With DD-PBE0 on HSE06 geometries, we obtain for the Na interstitial (Na$_\text{i}$) in α-quartz SiO$_2$ (space group P3$_2$21, no. 154) (q = 0, S = 1/2, approximately C1 symmetry) (remark: this charge is never the stable one) a sum of Na atomic spin populations of 0.00 electrons, a sum of O atomic spin populations of 0.40 electrons and a sum of Si atomic spin populations of 0.60 electrons.